Computed values

When an F atom (bonded to C; one of 3 alike) of intact adsorbed CF3COOH on bare NiAl(110) surface (at a coverage of 1.08/nm²) is calculated with r2SCAN+rVV10, the r(F-C) is 1.34 Å and the vertical position with respect to the top non-H surface atom prior to adsorption is 2.9 Å.
We ran r2SCAN+rVV10 on an F atom (in CHF2; bonded to C; one of 2 alike) of reacted CF2 (turned into CHF2 (with H from the slab, on Si)) on Si-face 4H-SiC(0001) with 1 ML of H in on-top sites (at a coverage of 1.02/nm²) (remark: other products may be lower) and found that its r(F-C) is 1.38 Å and its vertical position with respect to the top non-H surface atom prior to adsorption is 2.5 Å.
We ran r2SCAN+rVV10 on an F atom (bonded to C, and to Hf of the surface) of intact adsorbed hexafluoroacetylacetone (enol) on amorphous HfO₂ surface at a coverage of 6.7 OH per nm² (at a coverage of 0.84/nm²) (remark: one small patch, and a learned potential made the glass; at best metastable, as a reacted form is lower; a bond of the surface opens) and found that its r(F-C) is 1.38 Å, its F(adsorbate)-Hf(surface) bond distance is 2.46 Å and its vertical position with respect to the top non-H surface atom prior to adsorption is 0.1 Å.
When an F atom (bonded to C; one of 3 alike) of intact adsorbed CF3COOH on hydroxylated α-Al₂O₃(0001) surface with 15.3 bridging OH groups per nm² (at a coverage of 0.73/nm²) is calculated with r2SCAN+rVV10 (remark: partly dissociated, with a bond stretched by over 18%), the r(F-C) is 1.34 Å and the vertical position with respect to the top non-H surface atom prior to adsorption is 5.1 Å.
When an F atom (bonded to C; 2.2 Å above the adsorbate-free surface's top heavy atom; one of 3 alike) of intact adsorbed hexafluoroacetylacetone (enol) on (0001)-oriented β-Si₃N₄ with surface concentrations of 6.0 × 10¹⁴ NH₂/cm² and 6.0 × 10¹⁴ NH/cm² (at a coverage of 0.67/nm²) is calculated with r2SCAN+rVV10 (remark: at best metastable, as a reacted form is lower), the r(F-C) is 1.35 Å.
When an F atom (in CHF2; bonded to C; one of 2 alike) of reacted CF2 (turned into CHF2 (with H from the slab, on Si)) on Si(111), with one H on each top Si atom (coverage 0.87 per nm²) is calculated with r2SCAN+rVV10 (remark: other products may be lower), the r(F-C) is 1.38 Å and the vertical position with respect to the top non-H surface atom prior to adsorption is 2.4 Å.
When an F atom (bonded to C; one of 2 alike) of gaseous difluorocarbene (CF2) (free molecule) is calculated with r2SCAN+rVV10, the r(F-C) is 1.30 Å.
When an F atom (in a molecule with no bond to the surface; bonded to C; one of 6 alike) of intact adsorbed hexafluoroacetylacetone (enol) on a-SiO₂ with CH₃ bonded to surface Si at 4.1 groups/nm² (at a coverage of 0.69/nm²) is calculated with r2SCAN+rVV10 (remark: one small patch, and a learned potential made the glass; at best metastable, as a reacted form is lower), the r(F-C) is 1.35 Å and the vertical position with respect to the top non-H surface atom prior to adsorption is 1.8 Å.
We ran r2SCAN+rVV10 on an F atom (bonded to C; one of 3 alike) of intact adsorbed CF3 on bare Cu(111) (coverage 1.14 per nm²) and found that its r(F-C) is 1.37 Å and its vertical position with respect to the top non-H surface atom prior to adsorption is 2.6 Å.
When an F atom (bonded to C; one of 3 alike) of intact adsorbed CF3COOH on Ir(111) surface with a 1/4 ML (2×2) oxygen overlayer in fcc hollow sites (at a coverage of 0.98/nm²) is calculated with r2SCAN+rVV10 (remark: at best metastable, as a reacted form is lower; a bond of the surface opens), the r(F-C) is 1.33 Å and the vertical position with respect to the top non-H surface atom prior to adsorption is 3.3 Å.
We ran r2SCAN+rVV10 on an F atom (bonded to C; one of 6 alike) of gaseous (hexafluoroacetylacetonato)(vinyltrimethylsilane)copper (Cu(hfac)(vtms)) (free molecule) and found that its r(F-C) is 1.34 Å.
We ran r2SCAN+rVV10 on an F atom (bonded to C, and to W of the surface) of intact adsorbed hexafluoroacetylacetone (enol) on bare W(110) (coverage 0.88 per nm²) and found that its r(F-C) is 1.39 Å, its F(adsorbate)-W(surface) bond distance is 2.52 Å and its vertical position with respect to the top non-H surface atom prior to adsorption is 2.5 Å.
When an F atom (in CF; bonded to C) of reacted CF2 (split into CF (on Ru) and F (on Ru)) on (2×2)-O/Ru(0001) (0.25 ML, hcp hollow) (at a coverage of 0.99/nm²) is calculated with r2SCAN+rVV10 (remark: other products may be lower), the r(F-C) is 1.31 Å and the vertical position with respect to the top non-H surface atom prior to adsorption is 1.5 Å.
We ran r2SCAN+rVV10 on an F atom (in C5H2F5O2; bonded to C; one of 4 alike) of reacted hexafluoroacetylacetone (enol) (split into C5H2F5O2 (on Ti) and F (on Ti)) on bare TiN(100) surface (at a coverage of 0.86/nm²) (remark: other products may be lower) and found that its r(F-C) is 1.33 Å and its vertical position with respect to the top non-H surface atom prior to adsorption is 3.0 Å.
We ran r2SCAN+rVV10 on an F atom (in C5HF6O2; bonded to C; one of 6 alike) of reacted hexafluoroacetylacetone (enol) (split into C5HF6O2 (on Ti) and H (on O)) on pristine anatase TiO₂(101) (at a coverage of 0.86/nm²) (remark: other products may be lower) and found that its r(F-C) is 1.35 Å and its vertical position with respect to the top non-H surface atom prior to adsorption is 4.2 Å.
We ran r2SCAN+rVV10 on an F atom (bonded to C; one of 3 alike) of intact adsorbed CF3COOH on bare, unpassivated NiSi(010) (space group No. 62, Pnma setting, b shortest) (at a coverage of 0.89/nm²) (remark: the thin slab distorts; the surface is metastable, as it has a lower form; at best metastable, as a reacted form is lower) and found that its r(F-C) is 1.34 Å and its vertical position with respect to the top non-H surface atom prior to adsorption is 3.1 Å.